## Al2Ge4O11 (P-1), [010] axis strained uniaxially by +0.5%
rev-vdW-DF2 results
directionally averaged hole effective mass (harmonic mean): 3.238 m0
strain energy per atom: 0.081 meV per atom
uniaxial tensile stress (negative in compression): 0.486 GPa

## 3C-SiC (F-43m), +1% (001) biaxial strain
GFN1-xTB (tight binding) results
directionally averaged hole effective mass (harmonic mean): 0.868 m0
strain energy per atom: 2.432 meV per atom
average of the two in-plane principal stresses (tension taken as positive): 3.416 GPa
experimental value: unstrained SiC (3C, F-43m): hole mass = 0.45 m_e

## ordered GeS0.25Se0.5Te0.25 (Cm)
rVV10 results
directionally averaged hole effective mass (harmonic mean): 0.596 m0
energy measured from that of the Pm ordering with an unlike-pair fraction of 44%: 0.577 meV per atom

## Sc2InGa3N6 (P31m)
PBE results
remark: doubtful
directionally averaged hole effective mass (harmonic mean): 0.873 m0

## ordered Ta0.5Nb0.5VO5 (Amm2), +3% (001) biaxial strain
LDA+U results
remark: doubtful
directionally averaged hole effective mass (harmonic mean): 2.472 m0

## SnSi5C6 (P3m1), [1-100] axis strained uniaxially by -3%
GLLB-SC results
directionally averaged hole effective mass (harmonic mean): 0.587 m0

## ordered Na0.5Li0.5Ge (C2/c)
PBE results
remark: doubtful: the gap is so narrow that the bands may be inverted
directionally averaged hole effective mass (harmonic mean): 0.801 m0

## PbSrTi2O6 (Amm2), at the lattice parameters of BaSrTi2O6
PBE results
remark: doubtful
directionally averaged hole effective mass (harmonic mean): 1.500 m0

## Na2FeO3 (Cmc21), +1% biaxial (001) strain at constant perpendicular cell length
PW91 results
directionally averaged hole effective mass (harmonic mean): 1.877 m0
maximum local spin moment: 2.663 μB

## SnGe2O6 (C222), P = 5 GPa
mBJ results
remark: doubtful
directionally averaged hole effective mass (harmonic mean): 4.591 m0

## ordered W0.5Mo0.5SeTe (P3m1), [11-20] axis strained uniaxially by +0.75%
LDA results
directionally averaged hole effective mass (harmonic mean): 1.071 m0

## ordered PbTi0.5Zr0.5O3 (P4/mmm)
PBE results
remark: doubtful
directionally averaged hole effective mass (harmonic mean): 0.465 m0

## ordered LiBr0.75Cl0.25 (Pm-3m), strained +2.25% in shear between [001] and [110]
PBE results
remark: doubtful
directionally averaged hole effective mass (harmonic mean): 0.969 m0

## As2Se3, sheet
PBEsol results
directionally averaged hole effective mass (harmonic mean): 0.371 m0

## AlCl3 (C2/m), +2.4% biaxial (001) strain at constant perpendicular cell length
LDA results
directionally averaged hole effective mass (harmonic mean): 1.614 m0

## Pb4SnTe5 (C2/m), +1% (100) biaxial strain
PBEsol results
remark: doubtful
directionally averaged hole effective mass (harmonic mean): 0.090 m0

## Pb3Ti2SnO9 (Pm), +0.75% (001) biaxial strain
LDA+U results
directionally averaged hole effective mass (harmonic mean): 0.592 m0

## HgBr2, sheet
PBE+D3(BJ) results
remark: doubtful
directionally averaged hole effective mass (harmonic mean): 1.376 m0

## GaAl2P2N (Imm2)
WC results
directionally averaged hole effective mass (harmonic mean): 0.314 m0

## LaNbO4 (P-4m2)
optB86b-vdW results
directionally averaged hole effective mass (harmonic mean): 6.883 m0

## Mg4ZrSnO8 (P2/m), +4.5% biaxial strain in the (001) plane
LAK results
remark: doubtful
directionally averaged hole effective mass (harmonic mean): 1.565 m0

## rutile-type ZnF2, +2.4% biaxial (001) strain at constant perpendicular cell length
PBE results
remark: doubtful
directionally averaged hole effective mass (harmonic mean): 1.742 m0

## LaAlS3 (I-4m2)
PBEsol results
remark: doubtful
directionally averaged hole effective mass (harmonic mean): 1.188 m0

## ordered Sc0.125Al0.875N (Cm), strained +3% in shear between [100] and [001]
PBEsol results
remark: doubtful
directionally averaged hole effective mass (harmonic mean): 0.792 m0

## Cs4HFBr2 (Cmmm)
PBE results
remark: doubtful
directionally averaged hole effective mass (harmonic mean): 6.626 m0

## ordered MgGe0.5Si0.5O3 (R3), +1% biaxial (0001) strain at constant perpendicular cell length
r2SCAN results
directionally averaged hole effective mass (harmonic mean): 2.371 m0

## CdBr2, 2D slab
rSCAN results
remark: doubtful
directionally averaged hole effective mass (harmonic mean): 0.945 m0

## CsBaI3 (Pnma), -2.25% uniaxial strain along [001], other dimensions held
PBEsol results
directionally averaged hole effective mass (harmonic mean): 0.958 m0
strain energy per atom: 1.007 meV per atom
uniaxial tensile stress (negative in compression): -0.261 GPa

## TiSnPt2S8 (C2/m), +3.6% biaxial strain in the (001) plane, other dimensions held
GFN1-xTB (tight binding) results
remark: doubtful: it relaxed to a cell whose proportions differ from the given one's by over 8%
directionally averaged hole effective mass (harmonic mean): 0.942 m0
strain energy per atom: 11.33 meV per atom
average of the two in-plane principal stresses (tension taken as positive): 2.543 GPa

## ordered Ga0.5Al0.5N (P3m1), -1% (0001) biaxial strain
GLLB-SC results
directionally averaged hole effective mass (harmonic mean): 0.752 m0

## ordered HfSn0.5Si0.5O4 (Cmm2), -0.75% (010) biaxial strain
mBJ results
directionally averaged hole effective mass (harmonic mean): 2.485 m0

## Al2TeSe (P63mc)
LDA results
directionally averaged hole effective mass (harmonic mean): 0.316 m0
G_Hill: 16.85 GPa
Young's modulus (Voigt–Reuss–Hill average): 42.28 GPa
stiffness matrix element C11: 86.39 GPa
stiffness matrix element C12: 22.32 GPa